Computed values

Crystal, System, Functional, Remark, Result
Si vacancy with 4 N in place of 4 C beside it near the interface of SiO2 on the polar faces of 4H-SiC, "interface 1 (SiO2 on the silicon face, (0001), of 4H-SiC), 3.2 Å into the 4H-SiC", DFT-HSE06, one site in one model, "net spin moment, q = 0 0.00 μ_B"
a Ga dangling bond (backed by two As and one O) with added NH2 near the interface of Al2O3 on cation-terminated In0.5Ga0.5As(001), "0.4 Å into the In0.5Ga0.5As from interface 1, the upper cation-terminated (001) face of In0.5Ga0.5As against Al2O3", DFT-HSE06, one site in one model, "net spin moment, q = 0 0.00 μ_B"
"substitutional nitrogen (N_O) near the interface in an amorphous Al2O3-on-InGaZnO4 stack, both layers amorphous", "2.6 Å deep in the a-Al2O3 layer measured from interface 2, bonded to 2 Al", DFT-HSE06, one site in one model, "net spin moment, q = 0 1 μ_B; closest-neighbor bond length of the N atom, to Al, charge state 0 1.851 angstrom; IAO charge of the N atom, charge state 0 -0.75 e; peak single-atom spin from Hirshfeld population analysis, on N, in the 0 charge state 0.75 μ_B"
extra O atom at an interstitial site near the amorphous HfO2/amorphous SiO2 interface, "site in a-HfO2 at 5.3 Å from interface no. 1, bound to 2 O in the +2 state and to 3 Hf in the -2 state", DFT-HSE06, one site in one model; the defect moves or rebonds away from this site, "net spin moment, q = 0 0.00 μ_B; closest-neighbor bond length of the O atom, to Hf, charge state 0 2.072 angstrom; IAO charge of the O atom, charge state 0 -0.80 e"
O-vacancy defect near the interface between GeO2 and Ge(111), "3.0 Å deep in the a-GeO2 layer measured from interface 1, bonded to 2 Ge", DFT-HSE06, one site in one model, "net spin moment, q = +1 1 μ_B; nearest Ge–Ge spacing across the vacancy for q = +1 5.36 angstrom; peak single-atom spin from Hirshfeld population analysis, on Ge, in the +1 charge state 0.50 μ_B"